Calculated properties

compound; system; theory; remark; grafting energy per molecule from the vapour onto the ungrafted surface (favourable when negative) [eV]; work function of the bare surface [eV]
bare Ru(0001); ordered monolayer of the phosphonic acid C11H26NO3P (R-PO(OH)2 → RPO3H* + ½ H2, R = 11-aminoundecyl), 3.97 molecules per nm², 1 per cell; r²SCAN+rVV10 on rev-vdW-DF2 geometries; not checked against measurements; -3.30; 5.17